{"compound": "α-cristobalite SiO2(101) surface with 4.9 single silanol groups per nm²", "system": "band of the antisymmetric Si-O stretch of O bonded to two Si (one mode per cell) at the reacting site before the step O-SiMe3* + MgCp2 → O-Mg(C5H5)* + Si(C5H5)Me3 (earlier: SiMe3(NMe2) binds at O-H and loses NMe2 as HNMe2), supercell cross-section 1.6 nm²", "method": "GGA-PBEsol", "remark": "not checked against measurements; rough, from few k-points", "IR intensity per cell summed over both in-plane directions [km/mol]": 10}